Computed values

1. Hf-Pt-Pd-Cu compound HfPtPdCu in I4̄m2, +2.4% biaxial strain in the (001) plane: r2SCAN (remark: doubtful) E_strain 12.74 meV atom⁻¹
2. OScSe₂Y in P4/nmm: AM05 volume per atom 20 Å3/atom
3. Nb-Mo compound NbMo₆ in R3̄m: HSE06 lowest ω_opt(Γ) (< 0 if imaginary) 188.6 cm^-1
4. Cd₃MgS₂Te₂ in R3m: HSE06 formation energy -0.8 eV atom⁻¹